Calculated properties

Zn2YGdAs2O2 (#99) was studied in DFT-r2SCAN, where its main component Vzz of the EFG tensor at Gd equals 14.9 ×10²¹ V/m², its (Vxx − Vyy)/Vzz at the Gd site equals 0.00, its unsigned quadrupole coupling constant (QCC) of Gd equals 457 MHz, its Gd NQR frequency ν_NQR (highest line) equals 228 MHz, its main component Vzz of the EFG tensor at Y equals 9.05 ×10²¹ V/m² and its (Vxx − Vyy)/Vzz at the Y site equals 0.00. SnGaZn (#107) was studied in DFT-r2SCAN, where its imaginary part of the interband dielectric function at 3 eV equals 5.1 and its imaginary part of the interband dielectric function at 5 eV equals 1.2. Within r²SCAN+rVV10, RuTh2Se (#166) is found to have a ρ × λ (worst axis) of 145 ×10⁻¹⁶ Ω m². MnH2C6O4S (#15) was studied in r²SCAN+rVV10, where its maximum local spin magnetic moment μ_spin within a sphere equals 4.13 μ_B. CoN2H6Cl2 (#12) was studied in DFT-HSE06, where its calculated energy band gap equals 4.43 eV. Within r²SCAN+rVV10, C4H12N2O13Si6 (#15) is found to have an average Bader charge of N of -1.15 e, an average Bader charge of H of 0.22 e, an average Bader charge of Si of 3.35 e, an average Bader charge of C of 0.30 e and an average Bader charge of O of -1.67 e. Ag6BaGe2 (#123) was studied in DFT-r2SCAN, where its NN Ge–Ge separation equals 2.58 angstrom, its Ag–Ge nearest-neighbor distance equals 2.69 angstrom, its NN Ag–Ag separation equals 2.85 angstrom and its Ba–Ge nearest-neighbor distance equals 3.50 angstrom. BiTl2F5 (#71) was studied in r²SCAN+SOC, where its Eg (r2SCAN+SOC) equals 3.26 eV. PtPr2O4 (#64) was studied in DFT-r2SCAN, where its electron effective mass m* equals 2.00 m₀. Cu3Ba2F10 (#12) was studied in r²SCAN+U, where its formation energy from the elements equals -2.81 eV atom⁻¹. Within DFT-HSE06, Zr2Ce5O12 (#12) is found to have a calculated smallest direct gap of 0.23 eV. Li3SrOsN3 (R-3) was studied in DFT-r2SCAN, where its Os–N nearest-neighbor distance equals 1.90 angstrom, its Li–N nearest-neighbor distance equals 1.99 angstrom and its Sr–N nearest-neighbor distance equals 2.68 angstrom.